Computed values

When electrons in K2ZnBr4 [P21/m] is calculated with HSE06 + spin-orbit coupling, the Seebeck coefficient at room temperature and a carrier concentration of 1e+18 cm⁻³ is -366 μV K⁻¹, the Seebeck coefficient at room temperature and a carrier concentration of 1e+19 cm⁻³ is -180 μV K⁻¹ and the Seebeck coefficient at room temperature and a carrier concentration of 1e+20 cm⁻³ is -53 μV K⁻¹.
When CsCuS4 [P212121] (at 300 K) is calculated with r²SCAN+rVV10, the κL is 0.78 W/m·K, the phonon thermal conductivity of the isotopically pure crystal is 0.79 W/m·K, the lattice thermal conductivity including grain-boundary scattering (100 nm grains) is 0.68 W/m·K, the phonon thermal diffusivity Dph is 0.53 mm²/s, the heat capacity at constant volume (Cv) is 1.48 MJ/(m³ K) and the anharmonic phonon linewidth as a percentage of phonon frequency (weighted by heat capacity) is 4.0.
When BaS₂F₁₀ [C2/c, #15] is calculated with r²SCAN+rVV10, the mass-specific isochoric heat capacity at 298 K is 0.663 kJ/(kg K).
We ran r²SCAN+U and HSE06 on SrLaMnTaO₆ [Pc, #7] and found that its elastic stiffness constant C46 is 0.0 GPa.